Calculations on WSe2 (2H polytype, P63/mmc) containing 5.0×10²⁰ Re atoms per cm³ on 3.12% of its W lattice sites (no SOC, bulk layered, periodic neutral dopants at the undoped r2SCAN+rVV10 lattice constants, mm2 site) with TASK on r²SCAN+rVV10 geometries (remark: not checked against measurements; another form is close in energy, and other methods may prefer it; one dopant per cell can't show mixed charge states) yield a number of free carriers per dopant in the host's bands of 0.00.